r²SCAN predicts that an O atom (bonded to 1 In, 1 Ga and 2 Zn; 3.89 Å from the defect) at an O vacancy (charge +2; the missing O was bonded to 2 Ga and 1 Zn; nearest metals Ga at 2.1 Å, Zn at 2.2 Å, Ga at 2.6 Å, Zn at 3.0 Å and In at 3.2 Å) in a-InGaZnO₄ (remark: not checked against measurements; a learned potential made the glass; without the cell's charged background, about 0.2 eV higher per unit of positive charge; with the core hole its sign may differ) has an initial-state O 1s binding-energy shift (relative to its element's mean in the defect-free film) of 0.10 eV and an initial-state O 1s binding-energy shift (relative to the same atom without the defect) of 0.26 eV.

r²SCAN predicts that an O atom (bonded to 2 In and 2 Zn; 3.01 Å from the defect) at interstitial H (charge -1; as H on metal; nearest metals Zn at 1.7 Å, In at 1.9 Å, Ga at 2.4 Å, Zn at 3.2 Å and In at 3.3 Å) in amorphous indium gallium zinc oxide with an atomic ratio of In:Ga:Zn = 3:1:2 (remark: not checked against measurements; a learned potential made the glass; usually not the lowest form at this charge; without the cell's charged background, about 0.2 eV higher per unit of positive charge; with the core hole its sign may differ) has an initial-state O 1s binding-energy shift (relative to its element's mean in the defect-free film) of 0.23 eV and an initial-state O 1s binding-energy shift (relative to the same atom without the defect) of 0.11 eV.